Computed values

1. Al2Be3O8Sr2(120) surface (Pmn21, no. 31): the study of adsorption in HSE06+D4 (starting from r2SCAN's structures) F* adsorption energy ΔE_ads (hybrid DFT, HSE06+D4) 0.34 eV